DFT results

We ran DD-PBE0 on r2SCAN+rVV10 geometries on perovskite SrHfO3 with 1 Y for Hf and 1 Nb for Hf in 8 formula units (lowest arrangement found, stress-free, space group P-1) (remark: not checked against measurements) and found that its theoretical E_g is 4.95 eV.

When Nb5Pd4P4 [I4/m] (r2SCAN structure) is calculated with PBEsol + Boltzmann transport with a constant mean free path (remark: not checked against measurements), the transverse orbital magnetoresistance Δρ/ρ at Bλ = 100 T nm (averaged over three axes) is 2.9 %, the transverse orbital magnetoresistance Δρ/ρ at Bλ = 1000 T nm (averaged over three axes) is 72 %, the longitudinal orbital MR (three-axis average, field × mean free path = 100 T nm) is 1.2 % and the longitudinal orbital MR (three-axis average, field × mean free path = 1000 T nm) is 23 %.

We ran HSE06 hybrid DFT on an O_N center in β-trisilicon tetranitride (charge -2, spin 1/2, on the N site with 3 Si at a mean 1.74 Å, about C1 symmetry, nucleus: Si with 3 N at 1.80 to 1.84 Å, 2.72 Å from the atom with the most spin) (remark: this charge is never the stable one; the isotropic part lacks core polarization) and found that its eigenvalue of A(²⁹Si) closest to zero is 102 MHz, its ²⁹Si A-tensor principal component of second-largest magnitude is 147 MHz and its largest-magnitude principal value of the ²⁹Si hyperfine tensor is 157 MHz.

When InGaZnO₄ in the R3m structure with 25% W occupancy of the In positions (dopant density 3.1×10²¹ cm⁻³) (periodically doped crystal, Ga and Zn segregated by layer, neutral dopants, cell held at the pristine r2SCAN size and shape, no spin-orbit interaction) is calculated with LAK on r2SCAN geometries (remark: not checked against measurements; dopant states pin the Fermi level, so the carrier count is an estimate), the height of the Fermi level above the conduction band bottom for rigid-band doping of the pure crystal to the same free-electron density is 0.680 eV and the DOS at the Fermi level in the rigid-band approximation (undoped host, same electron density) is 1e+21 per eV per cm³.

We ran PBEsol ΔSCF on r2SCAN+rVV10 geometries on an Al atom (bonded to 3 C, and to O of the surface) of intact adsorbed AlEt3 on hydroxylated α-quartz SiO₂(0001) (9.7 geminal OH/nm²) (surface coverage 0.70 nm⁻²) (remark: its lab check passed, but had no case like this; its calibration, in a metal, may not carry over) and found that its Al 2p3/2 XPS binding energy referred to the vacuum level of the surface before adsorption and calibrated to a single measured peak is 77.58 eV.

When the bond-breaking step that turns adsorbed CHNH₂ into adsorbed CHNH plus hydrogen adatom on Al/Sc-terminated Al₃Sc(111) is calculated with r2SCAN+rVV10//rev-vdW-DF2 (remark: the same calculation in rev-vdW-DF2 missed its lab check), the forward activation barrier from the adsorbed reactant is 1.27 eV.

We ran LDA on r2SCAN+rVV10 geometries on the Ir/o-Hf₀.₅Zr₀.₅O₂/Ir stack in short circuit ((001)-oriented Pca2_1 film, (111)-oriented metal) (film thickness 8 cation planes, chemically ordered alloy, face-centered cubic iridium strained in-plane to match the film, atomically sharp interfaces, single-domain state, P measured from cubic fluorite) (remark: the same calculation in r2SCAN+rVV10 missed its lab check; the electrode is strained by up to 6.7%; includes any change in the interface's bonding) and found that its electron barrier with polarization pointing away from the electrode minus that with it pointing toward the electrode is -0.09 eV.

We ran optB86b-vdW on a 5-layer stack of GaS in AbbA BccB CaaC AbbA BccB stacking (sites lettered from the bottom, anions in capitals) (remark: not checked against measurements) and found that its interlayer spacing between layers 1 and 2 from the bottom (nearest atomic planes) is 3.125 Å, its interlayer spacing between layers 2 and 3 from the bottom (nearest atomic planes) is 3.120 Å, its interlayer spacing between layers 3 and 4 from the bottom (nearest atomic planes) is 3.120 Å and its interlayer spacing between layers 4 and 5 from the bottom (nearest atomic planes) is 3.126 Å.

We ran CCSD(T)//ωB97X-D3(BJ) on the gas-phase dissociation C2N2 → NCC + N (parent molecule: cyanogen) (remark: not checked against measurements) and found that its bond strength (BDE, 0 K) is 8.55 eV.

When a surface Mo atom (bonded to 10 Mo, and to Si of the adsorbate; 0.1 Å above the adsorbate-free surface's top heavy atom) beside reacted SiMe3(NMe2) (split into C4H12NSi (on Mo) and CH3 (on Mo)) on adsorbate-free Mo(110) (surface coverage 0.89 nm⁻²) is calculated with r2SCAN on r2SCAN+rVV10 geometries (remark: other products may be lower), the Bader effective charge of molybdenum in the ground state is 0.12 e and the net Bader charge of the core-ionized molybdenum atom, core-hole charge included is -0.33 e.

We ran r2SCAN+rVV10 on SiI₄/NH-terminated TiN(111), NH filling the next N layer (molecular adsorbate, areal density 1.08 nm⁻²) (remark: an idealized termination) and found that its net atoms-in-molecules (Bader) charge on the adsorbate is -0.32 e and its ΔΦ_ads is 1.55 eV.

We ran RPBE on a 3-atom titanium cluster adsorbed on θ-TaN(0001) whose next N sites are all filled by NH (putative ground state, reactive adsorption included) (remark: the same calculation in r2SCAN+rVV10 missed its lab check; it reacts with the surface, and a lower structure may well be missing; an idealized termination) and found that its cluster binding energy per atom vs. separated adatoms on the surface (positive = bound) is 0.19 eV, its formation energy per atom relative to the bulk metal is -1.54 eV and its binding energy per atom relative to free atoms (positive = bound) is 6.35 eV.

When Al(CH3CH(CH2)CH3)Br adsorbed on Al-terminated Al3Ta(110) is calculated with RPBE//rev-vdW-DF2 (remark: the same calculation in rev-vdW-DF2 missed its lab check), the ΔE_f [Al(s), HBr(g), CH₄(g), H₂(g) reference] is 1.68 eV.

When Hf₀.₅Zr₀.₅O₂ (polar orthorhombic Pca2₁) doped with Sc on 6.25% of the cation sublattice and charge-balanced by vacancies on 1.56% of O sites (biaxially strained (-3%) (001) film, single Hf₁₅Zr₁₅Sc₂O₆₃ SQS, coherent polarization reversal by exchange of the polar and nonpolar spacer layers) is calculated with HSE06 on r2SCAN+rVV10 geometries (remark: not checked against measurements), the ferroelectric switching barrier is 54.0 meV per formula unit.

When substitutional Pd on the Al sublattice at an anti-phase boundary on (110) in IrAl [Pm3̄m] (displacement vector 1/2[11̄1], after lateral displacement from the ideal structure) is calculated with r2SCAN meta-GGA (remark: not checked against measurements; the reference site may not be converged), the ΔE_seg (site adjacent to the fault plane, nearest position, negative = segregation favored) is 0.175 eV.

We ran r2SCAN meta-GGA on hexagonal ZnO (P63mc) with Ta substituting for 2.78% of the Zn atoms (1.2×10²¹ cm⁻³) (periodic dopant array, charge state q = 0, cell fixed to the undoped r2SCAN lattice, local symmetry 3m, no SOC) (remark: not checked against measurements; its carriers are neither clearly free nor bound) and found that its average energy of the resonant Ta d level in the conduction band (VBM = 0) is 4.00 eV, its lower edge of the resonant Ta d level in the CB with respect to the VBM is 3.69 eV, its top of the Ta d states in the conduction band, measured from the valence band maximum is 4.59 eV, its fractional occupation of the Ta d level in the conduction band is 0.0 % and its Ta character of the Ta d level in the conduction band is 44 %.

We ran LAK on r2SCAN geometries on an O atom (bonded to 1 In and 2 Ga; 3.90 Å from the defect) at interstitial H (charge -1; as a hydroxyl; nearest metals Ga at 2.4 Å, Ga at 2.5 Å, Ga at 2.5 Å, Ga at 2.7 Å and In at 3.3 Å) in amorphous 1:3:2 indium-gallium-zinc oxide (remark: such values missed their lab check; a learned potential made the glass; it may ionize in a larger cell; metals trap two of the electrons, and in HSE06 such forms are almost never as stable as charge +1) and found that its ¹⁷O quadrupole coupling constant (C_Q) is 3.86 MHz.

We ran transition-state theory with Eckart tunneling on ωB97M-V//ωB97X-D3(BJ) on the silylation channel of the gas-phase Al(CH₃)₃ + SiHCl₃ reaction leading to Al(SiCl₃)(CH₃)₂ + CH₄ (remark: not checked against measurements) and found that its log₁₀ of the rate coefficient in cm³ molecule⁻¹ s⁻¹ at 100 °C in the high-pressure limit is -31.2, its log₁₀ of the rate coefficient in cm³ molecule⁻¹ s⁻¹ at 200 °C in the high-pressure limit is -27.8, its log₁₀ of the rate coefficient in cm³ molecule⁻¹ s⁻¹ at 300 °C in the high-pressure limit is -25.5 and its log₁₀ of the rate coefficient in cm³ molecule⁻¹ s⁻¹ at 400 °C in the high-pressure limit is -23.8.

When the gas-phase reaction BCl₂(NH₂)⁻ → BCl(NH₂) + Cl⁻ is calculated with ωB97M-V//ωB97X-D3(BJ) (remark: not checked against measurements; the ion is at best metastable; a dipole-bound anion wouldn't show in this basis), the reaction energy for dissociation at 0 K is 0.95 eV.

When an O atom (bonded to 1 In, 1 Ga and 2 Zn; 3.22 Å from the defect) at an O vacancy (charge +2; the missing O was bonded to 1 In, 1 Ga and 1 Zn; nearest metals In at 2.1 Å, Zn at 2.2 Å, Ga at 2.4 Å, Zn at 2.9 Å and Zn at 3.0 Å) in amorphous form of InGaZnO₄ is calculated with HSE06 on r2SCAN geometries (remark: such values missed their lab check; a learned potential made the glass), the ¹⁷O quadrupole coupling constant (C_Q) is 2.77 MHz.

When an extra O atom in amorphous W2C (mean over cells, most stable site half filled in equilibrium with ideal triplet O2 gas) is calculated with PBEsol on rescaled r2SCAN geometries (remark: not checked against measurements; a learned potential made the glass), the log₁₀ P (gas pressure P in bar) at 25 °C is -61.2, the log₁₀ P (gas pressure P in bar) at 100 °C is -46.9 and the log₁₀ P (gas pressure P in bar) at 400 °C is -21.7.

When a Hg_Ga center in wurtzite gallium(III) nitride [P6₃mc] is calculated with DD-RSH-CAM, the r_min(Hg–N), charge state q = +1 is 2.11 Å, the displacement of Hg from the lattice site in charge state +1 is 0.13 Å, the r_min(Hg–N), charge state q = 0 is 2.17 Å, the displacement of Hg from the lattice site in charge state 0 is 0.11 Å, the r_min(Hg–N), charge state q = -1 is 2.19 Å and the displacement of Hg from the lattice site in charge state -1 is 0.06 Å.

When an H atom (neighbours In at 1.89 Å (which has 5 O), In at 1.96 Å (5 O); nearest O at 2.48 and 2.60 Å) at an O vacancy holding two H (charge +2; as one H on metal and a hydroxyl; the missing O was bonded to 3 In and 1 Ga; nearest metals In at 2.1 Å, Ga at 2.1 Å, In at 2.4 Å, In at 2.6 Å and In at 3.3 Å) in amorphous In-Ga oxide (In:Ga = 2:1) is calculated with r2SCAN meta-GGA (remark: such values missed their lab check, which had only other elements; a learned potential made the glass), the nuclear quadrupole coupling constant C_Q of ²H is 0.039 MHz and the quadrupolar asymmetry is 0.85.

We ran r2SCAN+rVV10 on O₃ on the fluorinated (111) surface of bixbyite Y₂O₃ carrying 3.1 bridging F atoms per nm² (molecular adsorbate, areal density 0.52 nm⁻²) (remark: the gap nearly closes, so it's sensitive to the cell and method) and found that its net atoms-in-molecules (Bader) charge on the adsorbate is -0.44 e and its adsorption-induced vacuum level shift is 0.12 eV.

When hydrogen interstitial defect in amorphous In-Ga-Zn oxide of metal composition In:Ga:Zn = 2:1:1 (average over 5 sites with 2 In around the site) is calculated with HSE06 hybrid DFT (remark: a learned potential made the glass; not checked against measurements; in r2SCAN it would probably ionise first at some sites), the lowest E_m for one H jump from metal to metal, charge -1 is 0.67 eV.

When CHCHCCHCHCHC on the (111) surface of platinum is calculated with r2SCAN+rVV10//rev-vdW-DF2 (remark: the same calculation in rev-vdW-DF2 missed its lab check), the E_form using CH₄ gas and H₂ gas as references is 7.15 eV.

When a 5-layer stack of WSe2 in AbA BcB AbA CaC AcA stacking (sites lettered from the bottom, anions in capitals) is calculated with rev-vdW-DF2 with spin-orbit coupling (remark: not checked against measurements), the vacuum-aligned VBM at Γ (upper-side vacuum) is -4.970 eV, the contribution of layer 1 from the bottom to the valence band maximum is 11 %, the contribution of layer 2 from the bottom to the valence band maximum is 44 %, the contribution of layer 3 from the bottom to the valence band maximum is 34 %, the contribution of layer 4 from the bottom to the valence band maximum is 10 % and the contribution of layer 5 from the bottom to the valence band maximum is 1 %.

When Si (Fd-3m) with Al on 1.56% of the Si sites (7.7×10²⁰ cm⁻³) (periodic array of neutral dopants, at the undoped r2SCAN lattice, no spin-orbit coupling) is calculated with TASK on r2SCAN geometries (remark: not checked against measurements), the carrier group velocity at the Fermi surface divided by that of the pristine host band, corrected for the array's zone folding is 0.98, the Fermi-surface spectral weight of the unfolded band is 88 %, the aluminum admixture in the band at the Fermi energy is 3.9 % and the wavefunction weight of the undoped band on the replaced atom at k_F is 1.6 %.

When Ga on Si's site next to O on C's site in 4H-SiC [P63mc] (4H polytype, charge -1, C1 symmetry) is calculated with r2SCAN meta-GGA (remark: the structure may be metastable in r2SCAN), the ⟨d(O–Si)⟩ over 2 Si neighbors of the defect O is 1.682 Å and the net μ_spin is 0 μ_B.

When a Zn atom (neighbours O at 1.93, 1.98, 2.02 and 2.04 Å; nearest metal Ga at 2.82 Å; 3.84 Å from the defect) at an O vacancy (charge +1; the missing O was bonded to 1 In and 2 Ga; nearest metals Ga at 1.6 Å, Ga at 2.8 Å, In at 2.8 Å, In at 2.9 Å and Zn at 3.2 Å) in amorphous 1:2:1 indium-gallium-zinc oxide is calculated with r2SCAN meta-GGA (remark: not checked against measurements; a learned potential made the glass; the isotropic part lacks core polarization; this form is never the stable one in HSE06), the ⁶⁷Zn Fermi contact coupling constant is 13.9 MHz, the principal ⁶⁷Zn hyperfine coupling constant of smallest magnitude is 13.3 MHz, the ⁶⁷Zn HFC tensor principal value of intermediate magnitude is 14.1 MHz and the principal ⁶⁷Zn hyperfine coupling constant of largest magnitude is 14.2 MHz.

We ran ωB97M-V//ωB97X-D3(BJ) on the gas-phase dissociative electron attachment e⁻ + BCl3(thf) → BCl2(thf) + Cl⁻ (thf: tetrahydrofuran) (remark: not checked against measurements) and found that its thermochemical onset at 0 K is 1.54 eV.

We ran LAK on r2SCAN geometries on an O atom (bonded to 2 Ga and 1 Zn; 3.87 Å from the defect) at an O vacancy (charge 0; the missing O was bonded to 3 Ga; nearest metals Ga at 1.6 Å, Ga at 1.6 Å, Ga at 2.3 Å, Ga at 3.3 Å and Ga at 3.7 Å) in amorphous Ga-Zn oxide (Ga:Zn = 5:1) (remark: such values missed their lab check; a learned potential made the glass) and found that its ¹⁷O quadrupole coupling constant (C_Q) is 3.88 MHz.